DFT results

Crystal & Space group & Theory & Bulk modulus [GPa] \\
\hline
Ni$_2$AgCuIn$_8$ & P422 & DFT (PBEsol) & 82 \\